Computed values

crystal & symmetry & case & method & remark & magnetization M [Bohr magnetons per atom] & observed \\
\hline
Ba₆Cu₅O₁₅ & R32 & - & GGA-PBEsol & - & 0.27 & - \\
Ba₂CuSi₂O₇ & P-42₁m & under 4 GPa pressure & r²SCAN+rVV10 & - & 0.08 & - \\
CrPt₄ & I4/m & - & GGA-PBEsol & not the ground state & 0.22 & - \\
Ba₂GaFe₃O₈ & P3 & - & PBEsol+SOC & not the ground state & 1.07 & - \\
CrPtF₆ & P-1 & alternating spin-up and spin-down (001) planes & GGA-PBEsol & doubtful & 0.12 & - \\
PrRhNiSnSb & P4/nmm & - & HSE06 hybrid DFT & - & 0.46 & - \\
VCo₅Cu₂ & I4/mmm & - & WC & doubtful & 0.59 & - \\
Rh4Co5Ni & P-6m2 & - & GGA-PBEsol & - & 1.00 & - \\
Gd₄SnPTe₂ & Imma & ordered, space group C2/m, 46% unlike pairs & HSE06 hybrid DFT & - & 3.56 & - \\
Ru₂FeAl & Fm-3m & (110) biaxial strain, ε = -1.6% & HISS & not the ground state & 1.10 & - \\
half-Heusler NiMnSb & - & - & r2SCAN meta-GGA & - & 1.34 & saturation moment per atom 1.3 μB (C1b) \\
TiCo₃Pd₅ & Imm2 & - & r2SCAN meta-GGA & - & 0.66 & - \\
BaLaFeAsO₆ & Cm & - & HSE06 hybrid DFT & - & 0.40 & - \\
HfV₂SSe₅ & P3m1 & - & HSE12 & - & 0.23 & - \\
CoI₂ & - & 2D sheet & MS2 & - & 1.00 & - \\
ScCu₂TaO₆ & R3 & - & GGA-PBEsol & doubtful & 0.20 & - \\
HfFe₄Al₈ & I4/mmm & under 2.5 GPa pressure & HSE06 hybrid DFT & - & 0.60 & - \\
CuWO₃F₂ & P2₁/m & - & CAM-B3LYP & - & 0.14 & - \\
NpGa₃ & P4/mmm & [110] axis strained uniaxially by +1.5% & HSEsol & not the ground state & 0.00 & - \\
VSn₄ & I-42m & - & r2SCAN meta-GGA & - & 0.00 & - \\
Pt₂VS₆ & C2/m & - & rVV10 & - & 0.11 & - \\
Mn₂Pd₃Ni₅ & P4/mmm & - & optPBE-vdW & - & 1.02 & - \\
orthorhombic perovskite CaVO₃ & - & under 8 GPa pressure & r2SCAN meta-GGA & - & 0.20 & - \\
CrHfCN & Imma & - & GAM & - & 0.67 & - \\
Ca2MnS3 & C2/m & at 6 GPa & GGA-PBEsol & - & 0.00 & - \\
ordered VPtSe₂.₅Te₁.₅ & P3m1 & - & OFR2 & - & 0.21 & - \\
CeLuK₂F₈ & P4/mmm & - & r2SCAN meta-GGA & - & 0.08 & - \\
CoRhAl₅ & R3m & - & r2SCAN meta-GGA & - & 0.12 & - \\
BaFePtP₂ & F222 & [110] axis strained uniaxially by -3% & HSE06 hybrid DFT & doubtful: it relaxed to a cell whose proportions differ from the given one's by over 8% & 0.00 & - \\
Fe3Co & P2/m & - & BEEF-vdW & - & 2.35 & Fe3Co (phase not stated): saturation moment per atom 2.5 μB (approximate peak value of Fe-Co alloys near this composition) \\
Fe₂Co₂Al₃Si & P4/mmm & [001] axis strained uniaxially by +1% & r2SCAN meta-GGA & - & 0.20 & - \\
MnB & I4₁/amd & - & HISS & - & 1.72 & MnB (FeB type, Pnma): saturation moment per atom 0.915 μB \\